Calculated properties

- SrP (P-62m, #189), at 300 K: r2SCAN+rVV10 phonon frequency below which 50% of the heat is carried for a grain size of 100 nm 75 cm⁻¹, phonon frequency below which 90% of the heat is carried for a grain size of 100 nm 149 cm⁻¹
- BaBi2Mo4O16 (C2/c, #15), at 300 K: r2SCAN meta-GGA phonon frequency below which 50% of the heat is carried for a grain size of 100 nm 41 cm⁻¹, phonon frequency below which 90% of the heat is carried for a grain size of 100 nm 295 cm⁻¹